DFT results

With RPBE//rev-vdW-DF2, we obtain for *Rh(CH₂CHCH₂)(CO)₂ → *Rh(CH₂CHCH)(CO)₂ + *H on Rh(211) predosed with hydrogen to 11.2 atoms nm⁻² (simulation cell of 1.07 nm² in the surface plane) (remark: the layer rearranges into a higher form than its reference, and a lower one may exist; it binds differently on the clean surface) an energy of the transition state less that on the clean surface, both relative to the gas of 1.34 eV.
With r²SCAN+rVV10//rev-vdW-DF2, we obtain for the MoOCl₄* + Si* → MoOCl₃* + SiCl* step on Si-terminated Mo₃Si(110) bearing a Si precoverage of 8.9 atoms per nm² (simulation cell of 1.35 nm² in the surface plane) (remark: the same calculation in rev-vdW-DF2 missed its lab check on clean surfaces' barriers; only an estimate, as no saddle converged; it binds differently on the clean surface) an energy of the transition state less that on the clean surface, both relative to the gas of 0.56 eV.